{"compound": "tetragonal Mg2GdAg", "space_group": "I4/mmm", "system": "Zn incorporated on the Mg sublattice, 1 in 16", "method": "r2SCAN", "DOS near E_F (about ±0.4 eV) [states/eV per atom]": 0.450, "total magnetic moment per cell [μ_B]": 0.001, "largest single-site spin moment (m_max) [μ_B]": 7.451}
{"compound": "rhombohedral RhAl3S6(11-20) slab", "space_group": "R-3", "system": "6.0 Å film", "method": "rev-vdW-DF2", "CBM depth below vacuum [eV]": 5.42}
{"compound": "NbNi8", "system": "film, in (100) orientation,, about 11 Å thick ({110} on the underlying cubic axes), with Co for the outermost Ni", "method": "HSE06", "magnetic moment [μ_B/atom]": 0.71}
{"compound": "tetragonal V6WMn", "space_group": "P4/mmm", "method": "r2SCAN", "DOS near E_F (about ±0.4 eV) [states/eV per atom]": 1.188}
{"compound": "orthorhombic BiAsS3(001) slab", "space_group": "Pnma", "system": "6.5 Å film", "method": "HSE06", "CBM depth below vacuum [eV]": 4.53}
{"compound": "Ni5Sn", "space_group": "R32", "system": "neutral Ni vacancy (next to 10 Ni and 2 Sn), 24-atom cell, Ni-rich", "method": "PBEsol", "formation energy E_f [eV]": 1.27}
{"compound": "tetragonal InGaSbAlAs4", "space_group": "I-4", "method": "PBEsol+D3(BJ)", "remark": "doubtful: it includes the strain energy of another functional's geometry", "mixing energy relative to InGa2AlAs4 and InSb2AlAs4 in the I-4 structure [meV atom⁻¹]": 39.28}
{"compound": "indium orthovanadate (InVO4)", "system": "film, in (001) orientation,, about 7 Å thick, with Se for the outermost O", "method": "PBEsol", "remark": "doubtful", "largest single-site spin moment (m_max) [μ_B]": 0.748}
{"compound": "monoclinic ordered In0.2Ga0.4Al0.4Sb", "space_group": "Cm", "method": "r2SCAN", "average electron effective mass [m_0]": 0.06}
{"compound": "monoclinic LaCoC2(010) slab", "space_group": "Cc", "system": "13.5 Å film", "method": "AM05", "remark": "doubtful: the gap is so narrow that the bands may be crossed or inverted", "computed E_g [eV]": 0.03}
{"compound": "Ta2WCu", "system": "film, in (110) orientation,, about 9 Å thick, with Rh for the outermost Cu", "method": "LDA", "DOS near E_F (about ±0.2 eV) [states/eV per atom]": 0.773}
{"compound": "monoclinic MgSc2Br6", "space_group": "C2/m", "system": "freestanding sheet, 2 layers", "method": "r²SCAN+D3(BJ)", "DOS near E_F (about ±0.2 eV) [states/eV per atom]": 0.644}
{"compound": "tetragonal Ni5SnSe2", "space_group": "I4/mmm", "method": "r2SCAN", "DOS near E_F (about ±0.2 eV) [states/eV per atom]": 0.584}
{"compound": "trigonal SrRuCoO6", "space_group": "P312", "method": "TM", "computed HOMO-LUMO gap [eV]": 0.000}
{"compound": "rhombohedral MgY2CoO6(11-20) slab", "space_group": "R-3", "system": "8.1 Å film", "method": "HSE06", "largest single-site spin moment (m_max) [μ_B]": 2.325}
{"compound": "HfTa2NbN4", "space_group": "P3m1", "method": "PET-OMat-S (machine-learned potential)", "G_Hill [GPa]": 162.0, "E_VRH [GPa]": 416.3, "elastic stiffness c11 [GPa]": 544.8, "elastic stiffness c12 [GPa]": 210.9, "elastic stiffness c13 [GPa]": 209.2, "elastic stiffness c33 [GPa]": 554.4}
{"compound": "Mn3B4", "space_group": "Immm", "system": "(100) surface, 5.8 Å film", "method": "PBEsol+DMFT", "largest screened d-shell local moment in the paramagnetic phase [μ_B]": 3.336, "largest instantaneous d-shell magnetic moment [μ_B]": 3.536}
{"compound": "tetragonal BaSr3Pd(100) slab", "space_group": "I4mm", "system": "12.1 Å film", "method": "r²SCAN+SOC", "DOS near E_F (about ±0.2 eV) [states/eV per atom]": 0.671}
{"compound": "hexagonal MgMnZn4Se6", "space_group": "P-6", "method": "PBEsol+DMFT", "largest screened d-shell local moment in the paramagnetic phase [μ_B]": 4.805, "largest instantaneous d-shell magnetic moment [μ_B]": 4.825}
{"compound": "ZrTi2SiO8", "space_group": "Cmmm", "system": "neutral Si-on-Zr antisite, 48-atom cell", "method": "r2SCAN", "mean outward displacement of first-shell atoms from the defect site [angstrom]": -0.229, "maximum host-atom displacement Δr_max [angstrom]": 0.268}
{"compound": "tetragonal NbMoN(100) slab", "space_group": "P4/nmm", "system": "7.7 Å film", "method": "r2SCAN", "mean NN distance [angstrom]": 2.096, "film thickness (nucleus to nucleus) [angstrom]": 6.190, "minimum interatomic distance [angstrom]": 1.982}
{"compound": "Ti3Co4Al", "space_group": "P4/mmm", "system": "Hg substituting for Al, 1 in 4", "method": "r2SCAN", "remark": "doubtful: two programs disagree under PBEsol", "total magnetic moment per cell [μ_B]": 10.87}
{"compound": "tetragonal Sr4BiP2", "space_group": "I-42d", "system": "La incorporated on the Sr sublattice, 1 in 16", "method": "HISS", "DOS near E_F (about ±0.4 eV) [states/eV per atom]": 0.534}
{"compound": "rhombohedral CoCuO3", "space_group": "R-3", "system": "neutral Co antisite on the Cu site, 40-atom cell, from the pure elements", "method": "MS-B86bl", "remark": "doubtful: it includes the strain energy of another functional's geometry", "formation energy E_f [eV]": -4.09}
{"compound": "Sc4Pt2AgCu", "space_group": "R-3m", "system": "neutral Sc-on-Pt antisite, 32-atom cell", "method": "r²SCAN+SOC", "DOS near E_F (about ±0.4 eV) [states/eV per atom]": 0.708}
{"compound": "CdZn3Te4", "space_group": "P-4m2", "system": "neutral H interstitial, 32-atom cell, from the pure elements", "method": "r²SCAN+D3(BJ)-ATM+SOC", "remark": "doubtful: it includes the strain energy of another functional's geometry", "formation energy E_f [eV]": 1.98}
{"compound": "hexagonal CaLaPt2Ni6B2", "space_group": "P6/mmm", "method": "TASK", "remark": "doubtful: the average over energy may be far from the value at the Fermi level itself, and can even change the other way", "DOS near E_F (about ±0.4 eV) [states/eV per atom]": 0.354}
{"compound": "trigonal LiBaInCl6", "space_group": "P312", "method": "HISS", "computed minimum vertical band gap [eV]": 5.946}
{"compound": "tetragonal Ti4CoAg(110) slab", "space_group": "P4/mmm", "system": "8.3 Å film", "method": "HSE06", "computed E_g [eV]": 0.00}
{"compound": "monoclinic ordered Ba0.25Ca0.25Sr0.5Cd", "space_group": "Pm", "method": "r²SCAN+SOC", "remark": "doubtful: it includes the strain energy of another functional's geometry", "mixing energy relative to BaSrCd2 and CaSrCd2 in the R3m structure [meV atom⁻¹]": 2.928}
{"compound": "monoclinic SrPb2Te2Se", "space_group": "C2/m", "method": "MACE-MPA-0 (machine-learned potential)", "heat of formation [eV per atom]": -0.93}
{"compound": "Ga4BP4Sb", "space_group": "R3m", "system": "(11-20) surface, 3.8 Å film", "method": "r2SCAN", "ionisation energy [eV]": 5.52}